{"formula": "SrIr2SiAs", "sg": "I4mm", "xc": "DFT (r2SCAN)", "states at the Fermi level [per eV per atom]": 0.28}
{"formula": "Ca4V2O9", "sg": "P-3c1", "xc": "DFT (r2SCAN)", "energy above hull [meV/atom]": 125, "cohesive energy [eV/atom]": 5.86, "density [g/cm³]": 3.61}
{"formula": "Cs3HgI3", "sg": "R-3", "xc": "r²SCAN+rVV10", "quadrupole coupling size (I) [MHz]": 14.4, "highest NQR line (I) [MHz]": 4.26}
{"formula": "Hf3Cu2Al7", "sg": "R-3m", "xc": "DFT (r2SCAN)", "reflectance (450 nm) [%]": 56, "reflectance (550 nm) [%]": 59, "reflectance (633 nm) [%]": 57, "reflectance (650 nm) [%]": 58}